Compound; Space group; System; Functional; Surface energy [J/m²]
La2Rh2Pd; P4/mbm; (100) facet, 7.4 Å film; SevenNet-l3i5 (machine-learned potential); 0.86
Cs2CaI4; I4/mmm; (100) facet, 12.1 Å film; HSE06; 0.09